Simulation summary

With PBEsol on r²SCAN geometries, we obtain for dissolved Mn in osmium (Os) in P6₃/mmc (remark: the same calculation in r2SCAN missed its lab check on differences between solutes) an equilibrium activation energy for diffusion by the vacancy mechanism, relative to its most stable site of 6.52 eV.
Calculations on the band of the rock of CH3 bonded to N (mixed with the antisymmetric N-C stretch of CH3 bonded to N; the 4th highest in wavenumber of 4 such; one mode per cell) at the reacting site before the step O-H* + O-SiMe2(NMe2)* → (O)2SiMe2* + HNMe2 (earlier: SiMe2(NMe2)2 binds at O-H and loses NMe2 as HNMe2) on a-InGaZnO₄ surface at a coverage of 6.9 OH/nm² (1.2 nm² surface cell) with r²SCAN+rVV10 (remark: not checked against measurements; one small patch, and a learned potential made the glass) yield an out-of-plane IR intensity per cell of 0.6 km/mol.
With ωB97M-V//r²SCAN+rVV10, we obtain for the etch step (*O)3SiF + HF(g) + NH3(g) → (*O)2SiF2 + *OH + NH3(g) (HF breaking the Si-O back bond, with NH3 as the proton's relay) on amorphous SiO2 with 4.1 OH per nm² (at a site where one Si atom starts bonded to F at 1.59, O at 1.60, O at 1.63, O at 1.63 Å, 1.45 nm² cell) (remark: not checked against measurements; a better way to the gas may need less; one patch of a glass that a learned potential made; one site of one small amorphous model; the reference surface relaxed to a lower form; the surface is metastable, as it has a lower form) an energy change on desorption of the gaseous product of 0.69 eV.
With HSE06, we obtain for interstitial O near the a-Al₂O₃/a-In₃GaZn₂O₈ interface (d = 1.5 Å from interface 2 into a-Al₂O₃, bonding: 2 O (q = +2), 2 Al + 1 Ga (q = -2)) (remark: one site in one model; its depth differs with its charge; this method missed its lab check) an isotropic part of the 17O hyperfine tensor at the atom with the largest spin, charge state +1 of -48.8 MHz.
With ωB97M-V//ωB97X-D3(BJ), we obtain for the gas-phase dissociative electron attachment e⁻ + Cu(OH)(iPr-amd) → Cu(iPr-amd)⁻ (rearranged) + OH (iPr-amd: N,N'-diisopropylacetamidinato) (remark: not checked against measurements; the double hybrid and the other functionals disagree) a thermodynamic threshold (T = 0 K) of 2.37 eV.
With HSE06 ΔSCF on r²SCAN+rVV10 geometries, we obtain for a C atom (in C4F4; bonded to F and C, and to O of the surface) of reacted hexafluorobutadiene (split into C4F4 (on Hf and O) and 2 × F (on Hf)) on clean monoclinic HfO₂(001) slab (surface coverage 0.95 nm⁻²) (remark: not checked against measurements; the surface is metastable, as it has a lower form; other products may be lower; less sure, as electrons probably drifted into a level that the hole pulls down) a C 1s core-level shift with respect to C bound to 2 F and another C in gaseous C₄F₆ of -0.09 eV.
Calculations on the P-F pair (P_Si–Fᵢ) in zinc-blende Si₀.₅Ge₀.₅ in F-43m (an ordered alloy, charge 0, Cs symmetry, local vibrational mode: the 5th highest of 7, in a phonon gap) with r2SCAN (remark: its lab check passed, but had no case like this) yield an isotopic shift Δν in the harmonic approximation (³⁰Si relative to ²⁸Si at a site 1.83 Å from the F of the defect) of -1.8 1/cm.
Calculations on Au on Si's site next to interstitial F in diamond cubic Si in Fd-3m (in its lowest form at each charge) with HSE06 (remark: the spin is unsure) yield an ε(0/-1) − E_VBM at ΔV/V = -1.5% (hydrostatic) of 0.887 eV, an ε(0/-1) − E_VBM at ΔV/V = +1.5% (hydrostatic) of 0.897 eV, an ε(0/-1) − E_VBM for the lowest-energy orientation under [110] uniaxial stress at -1% strain of 0.792 eV and an ε(0/-1) − E_VBM for the lowest-energy orientation under [110] uniaxial stress at +1% strain of 0.842 eV.
Calculations on α-Ga2O3 (R-3c) with Ce on 1.56% of the Ga sites (6.5×10²⁰ cm⁻³) (periodic array of neutral dopants, at the undoped r2SCAN lattice, no spin-orbit coupling) with LAK on r²SCAN geometries (remark: the same calculation in HSE06 missed its lab check; dopant states pin the Fermi level, so the carrier count is an estimate) yield a calculated Δ(EC − EV) on doping for the host-like band edges of 0.084 eV.
Calculations on a V_O–Cl complex near the o-HfO₂(100)/a-SiO₂ interface (in o-HfO₂, 0.7 Å away from interface 1) with HISS (remark: one site in one model; a metastable level in HSE06; the same calculation in HSE06 missed its lab check) yield a (+1/0) charge transition level above the VBM of orthorhombic HfO₂ of 6.37 eV and a (0/-1) charge transition level above the VBM of orthorhombic HfO₂ of 6.19 eV.
Calculations on polar o-HfO₂ co-doped with cation-site Sc (6.25%) and anion-site H (3.12%) (zero external stress, one Hf₃₀Sc₂O₆₂H₂ SQS supercell, one domain, index 1 for the long axis and 3 for the polar axis, pointing along P relative to fluorite) with LDA (remark: not checked against measurements) yield a d33 of -2.3 pm/V, a d31 of -1.3 pm/V, a d32 of -1.9 pm/V, a d15 of -1.6 pm/V, a d24 of 6.8 pm/V and a clamped-film piezoelectric coefficient d33,f along c of -3.37 pm/V.
With HSE06 on r²SCAN geometries, we obtain for In₂O₃:S (Ia-3, 4.17% of O sites, [S] = 1.9×10²¹ cm⁻³) (periodic neutral impurities, r2SCAN lattice of the undoped host, spin-orbit coupling neglected) (remark: not checked against measurements) a conduction band velocity normalized to the undoped band's at the level one electron per dopant would reach (corrected for the dopant array's band folding) of 0.99, an unfolded conduction-band spectral weight at the Fermi level expected for one electron per dopant of 95 %, a site-projected CB weight on S (at the filling level for 1 electron/dopant) of 2.8 % and a fraction of the conduction band on the replaced host atom prior to doping, at the filling level for one electron per dopant of 2.0 %.
With r²SCAN with half a core hole, we obtain for an O atom (of a hydroxyl; neighbours In at 2.12 Å (which has 4 O), In at 2.32 Å (5 O), In at 2.60 Å (6 O); H at 0.973 Å; 0.97 Å from the defect) at interstitial H (charge +1; as a hydroxyl; nearest metals In at 2.5 Å, In at 2.7 Å, In at 2.8 Å, Zn at 2.9 Å and Zn at 3.1 Å) in amorphous multicomponent oxide with In, Ga and Zn cations in a mole ratio of 2:1:3 (broadening of 1 eV, energy axis shifted so the ZnO peak matches experiment) (remark: such values missed their lab check; a learned potential made the glass) an E_onset (O K-edge, σ = 0.25 Mb) of 532.96 eV, a spectral centroid Ec of the oxygen K-edge absorption in the range 528 to 548 eV of 539.47 eV, an energy position of peak 1 of 2 in the O K-edge X-ray absorption near-edge structure of 536.4 eV and an absorption peak position E_peak at the O K edge (peak 2 of 2) of 539.6 eV.
With r²SCAN+rVV10, we obtain for interstitial P in ordered Mg₀.₅Zn₀.₅Se in P-4m2 (alloy with ordered site occupancies) (remark: the spin is unsure; a lower state may be missing; the guest may have taken a host atom's site) a number of singly occupied orbitals in the +3 charge state of 0.0.
With r²SCAN on HSE06 geometries, we obtain for the O-H pair (O_N–Hᵢ) in c-boron nitride (charge +1, spin 1/2, about C3v symmetry, nucleus: N with 4 B at 1.54 to 1.57 Å, 4.54 Å from the atom with the most spin, mean of 3 alike) (remark: this charge is never the stable one) a ¹⁴N NQCC of -0.18 MHz and a Voronoi atomic spin population ρ of 0.009 electrons.
With RPBE on rescaled r²SCAN geometries, we obtain for a free-standing 1.16 nm thick (110) film of ditantalum silicide (Ta₂Si) in I4/mcm (11 atomic layers thick, Ta surface and Si subsurface layers on each side, 0.75 Å apart before relaxation) an electronic density of states at the Fermi energy, N(EF) of 0.791 states/(eV atom).